Calculations on InAlPAs (P3m1, trigonal) with DFT-LDA yield an electron effective mass of 0.09 m_e.